Computed values

* lithium trisilicate (Pbcm), +0.8% uniaxial deformation along [100]: r2SCAN+rVV10 (remark: doubtful) hole eff. mass (directional harmonic avg.) 4.543 m_e
* CdAuF5 (P-1), -2.25% biaxial strain in the (001) plane, other dimensions held: r2SCAN hole eff. mass (directional harmonic avg.) 1.824 m_e, strain energy 4.839 meV/atom, half-trace of the in-plane stress tensor (compression negative) -2.292 GPa
* Ge3H3O6Sc (R3m), external pressure of 6 GPa: GLLB-SC hole eff. mass (directional harmonic avg.) 2.929 m_e
* Au2KP (I-42d), (001) plane strained biaxially by -0.75%: TPSS hole eff. mass (directional harmonic avg.) 0.208 m_e
* Cd2MgTe3 (Cc), -0.5% uniaxial deformation along [010]: EV93 hole eff. mass (directional harmonic avg.) 0.332 m_e
* I7Nb3Te (P3m1), +0.8% uniaxial deformation along [11-20]: r2SCAN+D3(BJ) (remark: doubtful) hole eff. mass (directional harmonic avg.) 2.123 m_e
* Ca2CN2H2 (P-3m1), using the Sr2CN2H2 cell parameters: GLLB-SC hole eff. mass (directional harmonic avg.) 1.654 m_e
* MgO6Sc2Si (R-3): TASK (remark: doubtful) hole eff. mass (directional harmonic avg.) 1.226 m_e
* C4H10 (P2_1/c), external pressure of 4 GPa: GLLB-SC (remark: doubtful) hole eff. mass (directional harmonic avg.) 1.812 m_e
* BaPb2Te3 (P-3m1): LDA hole eff. mass (directional harmonic avg.) 0.302 m_e, median energy of optical transitions 2.712 eV
* Al3NO7 (R3m): HSE06 (remark: doubtful) hole eff. mass (directional harmonic avg.) 2.999 m_e
* SrTaH7 (P21/m), at 12 GPa: LMBJ (remark: doubtful) hole eff. mass (directional harmonic avg.) 0.946 m_e
* CdGeK2 (Cmcm): MVS hole eff. mass (directional harmonic avg.) 0.952 m_e
* LaO6Sr2Ta (C2/m), (001) plane strained biaxially by -3%: r2SCAN hole eff. mass (directional harmonic avg.) 2.595 m_e, strain energy 15.88 meV/atom, half-trace of the in-plane stress tensor (compression negative) -5.512 GPa
* In2O3 (Cmc21), -1.5% biaxial strain in the (001) plane: r2SCAN+rVV10 (remark: doubtful) hole eff. mass (directional harmonic avg.) 1.812 m_e
* stannic oxide (Pbca): vdW-DF3-opt1 (remark: doubtful) hole eff. mass (directional harmonic avg.) 3.031 m_e
* Al2HgPo4 (I-4): PBEsol+D3(BJ) hole eff. mass (directional harmonic avg.) 0.091 m_e
* C5H5NTe3 (P-1): LAK hole eff. mass (directional harmonic avg.) 1.020 m_e
* ecandrewsite (zinc metatitanate): mBJ hole eff. mass (directional harmonic avg.) 1.769 m_e
* LiLa2FeO6 (R-3), +1.5% uniaxial strain along [0001]: r2SCAN (remark: not the ground state; doubtful) hole eff. mass (directional harmonic avg.) 2.726 m_e
* Bi2GeO5 (Cmc2_1), [010] axis strained by -3.6%, remaining dimensions unchanged: PBEsol hole eff. mass (directional harmonic avg.) 1.464 m_e, strain energy 8.703 meV/atom, uniaxial stress (tension positive) -5.292 GPa
* Se7O6F30 (R-3): rVV10 (remark: doubtful) hole eff. mass (directional harmonic avg.) 9.046 m_e
* Ga4S3Te (Pm), strained +3.38% in shear between [100] and [010]: r2SCAN+D3(BJ) hole eff. mass (directional harmonic avg.) 0.431 m_e, strain energy 3.233 meV/atom, σ_shear 1.275 GPa
* Mo3S6Se2W (Imm2): rev-vdW-DF2 hole eff. mass (directional harmonic avg.) 0.816 m_e